Formula & Space group & System & Theory & Remark & Result \\
\hline
a-InGaZnO (In:Ga:Zn = 1:3:6) & - & Ga atom (neighbours O at 1.82, 1.84, 1.85 and 1.88 Å; nearest metal Zn at 2.84 Å; 3.35 Å from the defect) at an O vacancy (charge +2; the missing O was bonded to 1 Ga and 3 Zn; nearest metals Zn at 2.2 Å, Ga at 2.3 Å, Zn at 2.5 Å, Zn at 2.6 Å and Ga at 3.1 Å) & r²SCAN & such values missed their lab check; a learned potential made the glass; includes a lasting rearrangement of the glass & ⁷¹Ga quadrupole coupling C_Q (eQV_zz/h) 18.0 MHz; EFG asymmetry parameter η 0.74 \\
reaction Ru(chd)(CO)3* → Ru(chd)(CO)2* + CO* on Ru(0001) precovered with 3.8 CO per nm² & - & 1.59 nm² cell, chd: 1,3-cyclohexadiene & rev-vdW-DF2 & this method missed its lab check on clean surfaces' barriers & forward activation barrier from the adsorbed reactant 0.14 eV; transition-state level on the energy profile, with the gas-phase reactant as zero -3.64 eV; difference in gas-referenced transition-state energy between the covered and clean surfaces (covered − clean) -0.10 eV \\
the gas-phase dissociative electron attachment e⁻ + Ru(CO)4(NCMe) → Ru(CO)3(NCMe)⁻ (rearranged) + CO & - & NCMe: acetonitrile & ωB97M-V//ωB97X-D3(BJ) & not checked against measurements & thermochemical reaction threshold ΔE(0 K) 0.13 eV \\
Cu & No. 225 & pair of substitutional Zr and Cl atoms on the Cu sublattice, periodic simulation cell of 108 sites & RPBE on rescaled r²SCAN geometries & the same calculation in r2SCAN missed its lab check on indium's pairs in Cu and Ag & binding energy (most stable structure identified, positive for attraction and negative for repulsion) 0.306 eV \\
ZrSiO4 & No. 141 & H–vacancy complex (H_i–V_O), charge -2, spin 1/2, about C1 symmetry, nucleus: Zr with 1 H at 2.02 Å and 7 O at 2.11 to 2.33 Å, 3.15 Å from the atom with the most spin & HSE06 & - & local spin population from Voronoi analysis 0.195 electrons; s-projected spin magnetization within the atom's PAW sphere 0.020 electrons; spin-up minus spin-down p occupation in the atom's PAW sphere 0.003 electrons; d-orbital spin population in the atom's PAW sphere 0.137 electrons; atomic f spin population ρf (PAW sphere) 0.001 electrons \\
(101)-oriented alpha-cristobalite SiO2 with 4.9 Q3 Si-OH surface sites per nm² & - & band of the antisymmetric C-H stretch of CH3 bonded to C (the lower in wavenumber of 2 such; one mode per cell) at the reacting site after the step O-MoCl4* + BEt3 → O-MoEtCl3* + BEt2Cl (earlier: MoCl5 binds at O-H and loses Cl as HCl), computational cell 1.6 nm² in area & GGA-PBEsol & the product may have lower forms & mean bond length ⟨r⟩ of the stretching bonds 1.107 angstrom \\
rutile SnO2, clean (110) surface & - & ordered monolayer of the carboxylic acid C12H24O3 (R-COOH → RCOO* + H*, R = 11-hydroxyundecyl, H* on a surface anion), 2.33 molecules per square nanometre, with 1 in the computational cell & rev-vdW-DF2 & this kind of calculation missed its lab check; sensitive to the slab's thickness; such tilts were far too large & chain tilt with respect to the substrate normal 67 ° \\
hydroxylated (010) face of beta-Ga2O3 bearing 5.8 terminal and 5.8 bridging OH groups per square nanometer & - & Ti atom (in C6H18N3Ti; bonded to 3 N, and to 3 O of the surface) of the adsorbed product of the step O-H* + Ti(NMe2)4 → O-Ti(NMe2)3* + HNMe2, coverage = 0.73/nm2 & r²SCAN ΔSCF on r²SCAN+rVV10 geometries & its lab check passed, but had no case like this; its calibration, in a metal, may not carry over; the product may have lower forms; less sure for a transition metal in a compound & Ti 2p3/2 core-level binding energy (CLBE, from the surface's pre-adsorption vacuum level, aligned to one measured peak) 461.62 eV \\